Computed values

Formula & Symmetry & System & Theory & Remark & Result & measured \\
\hline
cubic C6 Cr23 & Fm-3m & - & optB88-vdW & doubtful: it includes the strain energy of another functional's geometry & E_form -0.10 eV per atom & formation enthalpy -87.2 kcal/mol (298 K) \\
rhombohedral Ag1 Au2 Zn4 (0001) & R-3m & slab thickness = 20.7 Å & MACE-MPA-0 (machine-learned potential) & - & surface energy γ 0.71 J/m2 & - \\
tetragonal Cu1 Pd8 (110) & I4/mmm & slab thickness = 17.3 Å & HISS & - & theoretical VBM–CBM gap 0.00 eV & - \\
hexagonal magnesium boronitride (0001) & P63/m & slab thickness = 6.7 Å & r2SCAN+D4 & - & theoretical VBM–CBM gap 2.48 eV & - \\
D024 ZrPd3 (0001) & - & slab thickness = 20.7 Å & r²SCAN & - & mean nearest-neighbour (NN) spacing 2.779 Å; film thickness t from the outermost nuclear positions 18.52 Å; minimum interatomic distance 2.741 Å & - \\
Ni7Cu3 & C2/m & (110) surface, 10.1 Å film & HSE06 & - & density of states N(E) averaged over approximately E_F ± 0.2 eV 0.220 states/eV per atom; near-E_F spin polarization 4.80 %; maximum atom-resolved spin moment 0.980 μ_B & - \\
monoclinic As4 Ca3 Hg2 & C2/m & - & PBEsol & - & mean atomic volume 23.1 A^3/atom & - \\
tetragonal ordered AlP0.5As0.5 (110) & I-42d & slab thickness = 5.9 Å & r²SCAN & - & surface energy γ 1.00 J/m2 & - \\
β-B3Si & - & neutral Si vacancy (V_{Si}) (site 2 of 2), 32-atom supercell & r²SCAN & - & maximum atomic displacement in the host lattice 0.277 Å & - \\
γ-trititanium pentaoxide & - & Bi at the Ti position (Bi_{Ti}) (site 1 of 2), site fraction 1/12 & r²SCAN & - & density of states N(E) averaged over approximately E_F ± 0.4 eV 0.458 states/eV per atom & - \\
wurtzite magnesium telluride & P63mc & P at the Mg position (P_{Mg}), site fraction 1/24 & MACE-MPA-0+D3(BJ) (machine-learned potential) & - & substitution energy 3.82 eV & - \\
hexagonal Hf4 N3 Si1 & P63/mmc & - & r²SCAN & - & density of states N(E) averaged over approximately E_F ± 0.4 eV 0.360 states/eV per atom & - \\
orthorhombic bismuth oxysulphide (100) & Pnnm & slab thickness = 3.8 Å & HSE06 & - & mean nearest-neighbour (NN) spacing 2.230 Å; film thickness t from the outermost nuclear positions 2.201 Å; minimum interatomic distance 2.077 Å & - \\
tetragonal ordered In0.1Ga0.1Al0.8N & P4/m & - & MS0 & - & electron effective mass 0.40 m_0 & - \\
MgC2 & P42/mnm & In substituting for Mg, 1 in 16 & HSE06 & doubtful: it includes the strain energy of another functional's geometry & substitution energy 3.44 eV & - \\
trigonal Al3 Au1 Ca3 Ge2 & P31m & neutral Ca vacancy (V_{Ca}), 27-atom supercell & HSE06 & - & density of states N(E) averaged over approximately E_F ± 0.4 eV 0.230 states/eV per atom & - \\
tetragonal As1 Ba2 (100) & I4/mmm & slab thickness = 4.9 Å & r²SCAN & - & density of states N(E) averaged over approximately E_F ± 0.2 eV 1.239 states/eV per atom & - \\
monoclinic K2 Rb1 Sb3 Sn1 (010) & Cm & slab thickness = 6.5 Å & HISS+SOC & - & E_vac − E_VBM 3.26 eV & - \\
Nb2 Ta8 Zr1 & - & (001) film, around 7 Å in thickness, indices relative to the ordered structure's axes, outermost Ta exchanged for Hf & r²SCAN & - & density of states N(E) averaged over approximately E_F ± 0.2 eV 1.112 states/eV per atom & - \\
tetragonal Au1 Ba4 Rh1 & P4/mmm & - & PBEsol & - & density of states N(E) averaged over approximately E_F ± 0.4 eV 0.673 states/eV per atom & - \\
orthorhombic Fe2 Ga1 Ir1 Ru1 Ti2 Zn1 & I212121 & - & r²SCAN & - & density of states N(E) averaged over approximately E_F ± 0.4 eV 0.598 states/eV per atom; near-E_F spin polarization -56.71 %; maximum atom-resolved spin moment 2.293 μ_B & - \\
monoclinic Se8 Sn2 Ta1 Ti1 & P2/m & - & r2SCAN+D3(BJ) & - & E_form -0.73 eV per atom & - \\
rhombohedral As1 Br6 K1 Li2 (11-20) & R-3 & slab thickness = 13.4 Å & PBEsol & - & surface energy γ 0.17 J/m2 & - \\
orthorhombic Au1 Mg2 & Pnma & - & WC & - & density of states N(E) averaged over approximately E_F ± 0.4 eV 0.326 states/eV per atom & - \\
monoclinic Co8 Nb1 Ta2 Ti1 & Cm & - & r²SCAN & - & density of states N(E) averaged over approximately E_F ± 0.4 eV 1.087 states/eV per atom; near-E_F spin polarization 1.33 %; maximum atom-resolved spin moment 1.536 μ_B & - \\
cubic Mo3 Ru1 & Pm-3n & Ag at the Ru position (Ag_{Ru}), site fraction 1/8 & HSE06 & - & density of states N(E) averaged over approximately E_F ± 0.4 eV 0.831 states/eV per atom & - \\
Rb2CdSn & Cmcm & neutral Cd vacancy, 32-atom cell, from the pure elements & PBEsol & - & ΔE_f 1.35 eV & - \\
tetragonal ordered PbS0.5Se0.5 & P4/mmm & neutral Se vacancy (V_{Se}), 32-atom host supercell, chemical potentials taken from the elemental phases & PBEsol & - & ΔE_f 2.02 eV & - \\
La2Ni4P3 & I-4m2 & neutral P vacancy (6-fold site), 36-atom cell, from the pure elements & r²SCAN & - & ΔE_f 3.47 eV & - \\
tetragonal Ir2 Mg1 O6 & P42/mnm & - & HSE06 & - & density of states N(E) averaged over approximately E_F ± 0.4 eV 0.234 states/eV per atom & - \\
orthorhombic mercuric sulfide (100) & Pmmn & slab thickness = 8.4 Å & EV93 & - & E_vac − E_VBM 5.46 eV & HgS (phase not stated): ionisation energy 5.9 eV (photoelectric threshold) \\
hexagonal B5 Cu3 Pt9 & P-62m & - & HSE06 & - & density of states N(E) averaged over approximately E_F ± 0.4 eV 0.185 states/eV per atom & - \\